[PBE] cubic BAs (F4̄3m, No. 216), Si at the B position, substitution level 1/27: calculated widest gap near the Fermi level = 1.131 eV, calculated gap between filled and empty levels = 0.000 eV; vs experiment: undoped BAs (zincblende, F-43m): band gap 1.82 eV
[HSE06] La₂O₂Te(101) surface (I4/mmm, No. 139), 3.9 Å slab: electron affinity = 1.25 eV
[PBEsol] perovskite LaScO₃, Ti at the Sc position, doped with 25% titanium: lattice constant a = 5.719 Å, lattice constant b = 7.978 Å, lattice constant c = 5.628 Å, mean distance from the doped site to its 6 nearest neighbours = 2.032 Å, change in volume per atom = -1.746 %
[LDA] Ti₄NbReIr₂ (R3̄m, No. 166): density of states within about 0.4 eV of the Fermi level = 0.651 states/eV per atom
[PBE] RuNiAl2 (P4/mmm), (110) surface, 12.6 Å film: work function = 4.80 eV
[r2SCAN] CaBiS₂F, freestanding sheet: lattice constant a = 3.934 Å, height between the outermost atoms = 10.78 Å
[PBE+D3(BJ)] ordered Hf₀.₅Zr₀.₅Se₂ (P3̄m1, No. 164), Sb at the Se position (next to 3 Hf), substitution level 1/16 (remark: doubtful): net spin moment of the cell = 0.446 μB, largest spin moment on one atom = 0.090 μB
[PBEsol] ScHfSi (P6₃/mmc, No. 194), neutral Sc vacancy, 36-atom host supercell, chemical potentials taken from the elemental phases: formation energy = 1.90 eV
[PET-OMat-S (machine-learned potential)] Zr₃CN₂(101̄0) surface (P3̄m1, No. 164), 5.7 Å slab: surface energy = 2.52 J/m2
[HSE06@PBE] BaHCl, (100)-oriented film, ca. 9 Å thick: calculated smallest direct gap = 4.703 eV
[PBE] KIn2Ga2 (I4/mmm), neutral Ga-on-In antisite, 25-atom cell: density of states within about 0.4 eV of the Fermi level = 0.324 states/eV per atom
[PBE] WGe₂ (I4/mmm, No. 139): density of states within about 0.2 eV of the Fermi level = 0.310 states/eV per atom, mean Fermi velocity = 4.639 10⁵ m/s